DFT results

crystal  case  functional  remark  result
ZrS2 monolayer on a polar CuGaP2Se6 monolayer  √3 × √3 R30° on 1 × 1, polar layer strained to fit, switching from the away-from-ZrS2 to the toward-ZrS2 dipole state  optB86b-vdW  not checked against measurements  ESP step change (top-side vacuum minus bottom-side vacuum) 0.561 V; valence-band offset shift Δ[Ev(ZrS2) − Ev(polar layer)] -0.235 eV; Δ[E_CBM(ZrS2) − E_CBM(polar layer)] -0.289 eV; mean electrostatic potential shift Δφ at the atoms of ZrS2 minus that at the atoms of the polar layer 0.255 V
monolayer H-WTe2 on a polar monolayer of CuInP2S6  √3×√3 on 1×1 cells, rotated by 30°, the polar layer strained to fit, as the polar layer's dipole switches from away from H-WTe2 to toward it  rev-vdW-DF2  not checked against measurements  ESP step change (top-side vacuum minus bottom-side vacuum) 0.876 V; change in the valence band offset (H-WTe2's edge minus the polar layer's) -0.378 eV; change in the conduction band offset (H-WTe2's edge minus the polar layer's) -0.517 eV; change in the mean electrostatic potential at H-WTe2's atoms relative to the polar layer's 0.467 V